Computed values

RPBE gives a single Al adatom at a close-packed step on vicinal Ta(110) an energy at the lower step edge relative to the terrace of -0.783 eV.

r2SCAN+rVV10 predicts that a single Mo adatom at an A step (with a square microfacet) of Pd(111) (remark: the adatom is metastable, as it's lower once it enters or rearranges the surface; functionals disagree on its spin; the slab's magnetism may be an artefact) has an energy at the lower step edge relative to the terrace of -1.527 eV.